| Formula | Symmetry | Case | Method | Remark | Result |
|---|---|---|---|---|---|
| orthorhombic Hf2CSi | Imm2, orthorhombic | Sn at the Si position, doped with 25% tin | r²SCAN | - | density of states within about 0.4 eV of the Fermi level 0.589 states/eV per atom |
| rhombohedral ordered Ge0.625Si0.375 | R3m, rhombohedral | neutral interstitial Si, 32-atom supercell, Si-rich conditions | r²SCAN | doubtful | defect formation energy 4.16 eV |
| monoclinic ordered Ge0.375Si0.625 | Pm, monoclinic | neutral Si vacancy (site 4 of 5), simulation box of 32 atoms | PW91 | - | calculated gap between filled and empty levels 0.000 eV |
| orthorhombic titanium chromium nitride (Ti2CrN3) | Immm, orthorhombic | - | r²SCAN | - | density of states within about 0.4 eV of the Fermi level 0.355 states/eV per atom; spin polarisation near the Fermi level -12.80 %; largest spin moment on one atom 2.236 μB |